compound & space group & method & remark & energy relative to the I4mm structure [meV/atom] \\
\hline
BaAu₃Si (barium gold silicide) & Pm-3m & r2SCAN+D4 & doubtful: it includes the strain energy of another functional's geometry & 64.58 \\